Simulation summary

r2SCAN meta-GGA gives HoTc2 [P63/mmc] a shear modulus μ of 8.5 GPa, a Young's modulus of 25.0 GPa, a lateral contraction ratio ν of 0.48, a calculated density of 11.1 g/cm^3, a bulk modulus −V(∂P/∂V) of 180 GPa and an elastic anisotropy index Aᵁ of 9.9.
r²SCAN+U+rVV10 predicts that C12H18MnO14S2 [P-1] has a shear modulus μ of 9.4 GPa, a Young's modulus of 24.5 GPa, a lateral contraction ratio ν of 0.31, a calculated density of 1.86 g/cm^3, a bulk modulus −V(∂P/∂V) of 15.9 GPa and an elastic anisotropy index Aᵁ of 5.7.
r2SCAN meta-GGA gives NbCoIrZn [F-43m] a shear modulus μ of 76.2 GPa, a Young's modulus of 205 GPa, a lateral contraction ratio ν of 0.34, a calculated density of 12 g/cm^3, a bulk modulus −V(∂P/∂V) of 218 GPa and an elastic anisotropy index Aᵁ of 1.6.
r2SCAN meta-GGA predicts that Sr2Rh4Ga3Sn [P-4m2] has a shear modulus μ of 31.4 GPa, a Young's modulus of 85.4 GPa, a lateral contraction ratio ν of 0.36, a calculated density of 7.68 g/cm^3, a bulk modulus −V(∂P/∂V) of 102 GPa and an elastic anisotropy index Aᵁ of 0.22.
r2SCAN meta-GGA predicts that V2Co3Rh3 [Pmmm] has a shear modulus μ of 108 GPa, a Young's modulus of 278 GPa, a lateral contraction ratio ν of 0.28, a calculated density of 9.77 g/cm^3, a bulk modulus −V(∂P/∂V) of 213 GPa and an elastic anisotropy index Aᵁ of 1.6.
r2SCAN meta-GGA predicts that BaCu6As2 [P4/mmm] has a shear modulus μ of 27.4 GPa, a Young's modulus of 73.5 GPa, a lateral contraction ratio ν of 0.34, a calculated density of 7.29 g/cm^3, a bulk modulus −V(∂P/∂V) of 76.3 GPa and an elastic anisotropy index Aᵁ of 4.0.
r2SCAN meta-GGA predicts that VNi5Al4 [P4/mmm] has a shear modulus μ of 71.7 GPa, a Young's modulus of 190 GPa, a lateral contraction ratio ν of 0.32, a calculated density of 6.34 g/cm^3, a bulk modulus −V(∂P/∂V) of 179 GPa and an elastic anisotropy index Aᵁ of 4.2.
r²SCAN+rVV10 gives C4H12F6N10Si [P-1] a shear modulus μ of 11.5 GPa, a Young's modulus of 30.5 GPa, a lateral contraction ratio ν of 0.33, a calculated density of 1.99 g/cm^3, a bulk modulus −V(∂P/∂V) of 24.2 GPa and an elastic anisotropy index Aᵁ of 4.3.
r2SCAN meta-GGA predicts that Sc3Zr2N4 [C2/m] has a shear modulus μ of 126 GPa, a Young's modulus of 307 GPa, a lateral contraction ratio ν of 0.22, a calculated density of 5.27 g/cm^3, a bulk modulus −V(∂P/∂V) of 183 GPa and an elastic anisotropy index Aᵁ of 0.12.
r2SCAN meta-GGA predicts that ZnWN2 [P63/mmc] has a shear modulus μ of 126 GPa, a Young's modulus of 330 GPa, a lateral contraction ratio ν of 0.31, a calculated density of 11.7 g/cm^3, a bulk modulus −V(∂P/∂V) of 287 GPa and an elastic anisotropy index Aᵁ of 1.6.
r²SCAN+rVV10 predicts that Rb3ScSb2Te6 [C2/m] has a shear modulus μ of 18.7 GPa, a Young's modulus of 46.8 GPa, a lateral contraction ratio ν of 0.25, a calculated density of 5.06 g/cm^3, a bulk modulus −V(∂P/∂V) of 31.8 GPa and an elastic anisotropy index Aᵁ of 1.3.
r2SCAN meta-GGA predicts that VMnRuGa [F-43m] has a shear modulus μ of 76.8 GPa, a Young's modulus of 200 GPa, a lateral contraction ratio ν of 0.30, a calculated density of 8.64 g/cm^3, a bulk modulus −V(∂P/∂V) of 166 GPa and an elastic anisotropy index Aᵁ of 2.0.
r2SCAN meta-GGA gives La2YNi9 [R-3m] a shear modulus μ of 46.1 GPa, a Young's modulus of 124 GPa, a lateral contraction ratio ν of 0.34, a calculated density of 8.41 g/cm^3, a bulk modulus −V(∂P/∂V) of 128 GPa and an elastic anisotropy index Aᵁ of 0.16.
r²SCAN+rVV10 gives La2SnSe [Cmcm] a shear modulus μ of 33.2 GPa, a Young's modulus of 85.2 GPa, a lateral contraction ratio ν of 0.28, a calculated density of 6.54 g/cm^3, a bulk modulus −V(∂P/∂V) of 65.3 GPa and an elastic anisotropy index Aᵁ of 2.0.
r2SCAN meta-GGA predicts that CaLa2HfP4 [P2/m] has a shear modulus μ of 52.3 GPa, a Young's modulus of 130 GPa, a lateral contraction ratio ν of 0.24, a calculated density of 5.34 g/cm^3, a bulk modulus −V(∂P/∂V) of 82.6 GPa and an elastic anisotropy index Aᵁ of 0.52.
r2SCAN meta-GGA gives Hf2Rh2In [P4/mbm] a shear modulus μ of 59.3 GPa, a Young's modulus of 158 GPa, a lateral contraction ratio ν of 0.34, a calculated density of 12.3 g/cm^3, a bulk modulus −V(∂P/∂V) of 160 GPa and an elastic anisotropy index Aᵁ of 0.08.
r2SCAN meta-GGA predicts that Lu2WO6 [P2/c] has a shear modulus μ of 85.5 GPa, a Young's modulus of 221 GPa, a lateral contraction ratio ν of 0.29, a calculated density of 9.75 g/cm^3, a bulk modulus −V(∂P/∂V) of 178 GPa and an elastic anisotropy index Aᵁ of 0.20.
In the lab, CaF2 (Fm-3m) shows a shear modulus of 42.7 GPa (polycrystal, 298 K, Hill average computed from single-crystal elastic constants), a Young's modulus of 111 GPa (polycrystal), a Poisson's ratio of 0.29 (fluorite, isotropic polycrystal average), a density of 3.2 g/cm³ (fluorite) and a bulk modulus of 86 GPa (from measured single-crystal elastic constants). r2SCAN meta-GGA gives CaF2 [Fm-3m] a shear modulus μ of 44.2 GPa, a Young's modulus of 114 GPa, a lateral contraction ratio ν of 0.29, a calculated density of 3.22 g/cm^3, a bulk modulus −V(∂P/∂V) of 89.6 GPa and an elastic anisotropy index Aᵁ of 0.38.
r²SCAN+U predicts that CaV4O4(PO4)4 [P-1] has a shear modulus μ of 71.6 GPa, a Young's modulus of 178 GPa, a lateral contraction ratio ν of 0.24, a calculated density of 3.38 g/cm^3, a bulk modulus −V(∂P/∂V) of 112 GPa and an elastic anisotropy index Aᵁ of 0.20.
r2SCAN meta-GGA gives MnCu8 [I4/mmm] a shear modulus μ of 54.9 GPa, a Young's modulus of 147 GPa, a lateral contraction ratio ν of 0.34, a calculated density of 8.78 g/cm^3, a bulk modulus −V(∂P/∂V) of 151 GPa and an elastic anisotropy index Aᵁ of 1.9.
r2SCAN meta-GGA gives Sc4Co3Rh [Pmmm] a shear modulus μ of 66.6 GPa, a Young's modulus of 166 GPa, a lateral contraction ratio ν of 0.25, a calculated density of 6.04 g/cm^3, a bulk modulus −V(∂P/∂V) of 110 GPa and an elastic anisotropy index Aᵁ of 0.06.
r2SCAN meta-GGA gives Ti3FeIr2 [P4/mmm] a shear modulus μ of 93.6 GPa, a Young's modulus of 244 GPa, a lateral contraction ratio ν of 0.30, a calculated density of 11.3 g/cm^3, a bulk modulus −V(∂P/∂V) of 205 GPa and an elastic anisotropy index Aᵁ of 0.07.
r2SCAN meta-GGA gives ScPt2In7 [I4/mmm] a shear modulus μ of 35.2 GPa, a Young's modulus of 92.9 GPa, a lateral contraction ratio ν of 0.32, a calculated density of 9.29 g/cm^3, a bulk modulus −V(∂P/∂V) of 86.6 GPa and an elastic anisotropy index Aᵁ of 0.09.
r2SCAN meta-GGA gives Ti2Mn2CoIrGe2 [P-4m2] a shear modulus μ of 126 GPa, a Young's modulus of 320 GPa, a lateral contraction ratio ν of 0.27, a calculated density of 9.86 g/cm^3, a bulk modulus −V(∂P/∂V) of 230 GPa and an elastic anisotropy index Aᵁ of 0.01.
r2SCAN meta-GGA predicts that MnAs4 [C2/m] has a shear modulus μ of 28.5 GPa, a Young's modulus of 69.3 GPa, a lateral contraction ratio ν of 0.21, a calculated density of 5.54 g/cm^3, a bulk modulus −V(∂P/∂V) of 36.6 GPa and an elastic anisotropy index Aᵁ of 0.61.
r2SCAN meta-GGA gives CaNi2Al3 [Cmcm] a shear modulus μ of 47.6 GPa, a Young's modulus of 122 GPa, a lateral contraction ratio ν of 0.28, a calculated density of 4.00 g/cm^3, a bulk modulus −V(∂P/∂V) of 86.0 GPa and an elastic anisotropy index Aᵁ of 1.5.
r2SCAN meta-GGA predicts that HfCuGa2 [P4/mmm] has a shear modulus μ of 73.5 GPa, a Young's modulus of 185 GPa, a lateral contraction ratio ν of 0.26, a calculated density of 10.1 g/cm^3, a bulk modulus −V(∂P/∂V) of 128 GPa and an elastic anisotropy index Aᵁ of 0.17.
r²SCAN+U predicts that Ba2W3O10 [C2/m] has a shear modulus μ of 60.6 GPa, a Young's modulus of 156 GPa, a lateral contraction ratio ν of 0.29, a calculated density of 8.01 g/cm^3, a bulk modulus −V(∂P/∂V) of 121 GPa and an elastic anisotropy index Aᵁ of 0.48.
r2SCAN meta-GGA gives Cu7Ag [P4/mmm] a shear modulus μ of 49.9 GPa, a Young's modulus of 135 GPa, a lateral contraction ratio ν of 0.35, a calculated density of 9.41 g/cm^3, a bulk modulus −V(∂P/∂V) of 152 GPa and an elastic anisotropy index Aᵁ of 1.8.
r²SCAN+rVV10 predicts that Ta2W2O11 [R-3m] has a shear modulus μ of 26.4 GPa, a Young's modulus of 68.9 GPa, a lateral contraction ratio ν of 0.31, a calculated density of 6.55 g/cm^3, a bulk modulus −V(∂P/∂V) of 42.8 GPa and an elastic anisotropy index Aᵁ of 2.5.
r²SCAN+rVV10 gives CsHTe [Amm2] a shear modulus μ of 6.2 GPa, a Young's modulus of 16.1 GPa, a lateral contraction ratio ν of 0.30, a calculated density of 4.16 g/cm^3, a bulk modulus −V(∂P/∂V) of 13.2 GPa and an elastic anisotropy index Aᵁ of 1.1.
r2SCAN meta-GGA gives LaYCrN4 [P21/m] a shear modulus μ of 34.8 GPa, a Young's modulus of 94.4 GPa, a lateral contraction ratio ν of 0.36, a calculated density of 5.52 g/cm^3, a bulk modulus −V(∂P/∂V) of 101 GPa and an elastic anisotropy index Aᵁ of 6.7.